Simulation summary

With DFT (r2SCAN), we obtain for LaAgO₂ (space group #166) a density of states effective mass for electrons of 0.82 m0, a NC (300 K) of 1.9e+19 per cm³, an energy separation to the next conduction band of 1.93 eV, a hole eff. mass of 3.7 m0, a DOS effective mass m*_DOS (holes) of 18 m0 and an effective valence band density of states (300 K) of 1.9e+21 per cm³.
Calculations on Cm(CO3)F (space group P-62m) with DFT (r2SCAN) yield a density of states effective mass for electrons of 24 m0, a NC (300 K) of 3e+21 per cm³, a splitting between the lowest CB and the next like-spin CB of 0.00 eV, a hole eff. mass of 3.9 m0, a DOS effective mass m*_DOS (holes) of 16 m0 and an effective valence band density of states (300 K) of 1.7e+21 per cm³.